Computed values

Task: estimate the HSE06 result for a Mg dopant on an Al site adjacent to an Y dopant on an Al site (Mg_Al–Y_Al) in w-AlN (charge +1, spin 1, about C1 symmetry, nucleus: N with 3 Al at 1.90 to 1.94 Å and 1 Mg at 2.11 Å, 3.09 Å from the atom with the most spin).
Answer: ¹⁴N HFC principal value Aii (lowest in magnitude) -7.26 MHz, intermediate-magnitude principal value of the ¹⁴N hyperfine tensor -7.44 MHz, A(¹⁴N) principal value (largest in magnitude) 41.2 MHz and core-polarization contribution to the ¹⁴N isotropic hyperfine coupling constant -16.0 MHz